Q: What does DFT (r2SCAN) give for Ti2AgC [P21/m, No. 11]?
A: The energy of formation is -0.5 eV/atom.

Q: What does DFT (r2SCAN) give for Sr3Ir8Ge7Si [P4mm, No. 99]?
A: The energy of formation is -0.6 eV/atom.

Q: What does DFT (r2SCAN) give for ThC [P63/mmc, No. 194]?
A: The energy of formation is -0.4 eV/atom.
Experimentally, ThC (NaCl type, Fm-3m) has a formation enthalpy of -0.648 eV/atom.

Task: estimate the hybrid DFT (HSE06) result for LiAgGa2O4 [Pc, No. 7].
Answer: energy of formation -1.7 eV/atom